First-principles data

[r²SCAN+rVV10 with HSE06 band edges] SrS(100)/Sc2Te3(001) heterojunction: valence-band edge of SrS above that of Sc2Te3 = -1.91 eV, conduction-band edge of SrS above that of Sc2Te3 = 1.18 eV
[r²SCAN+rVV10 with dielectric-dependent hybrid r²SCAN band edges] Si(110)/Ga2AsP(112) [zincblende (110)] heterojunction, coincidence cell 2 (remark: not checked against measurements): valence-band edge of Si above that of Ga2AsP = 0.06 eV, conduction-band edge of Si above that of Ga2AsP = -0.68 eV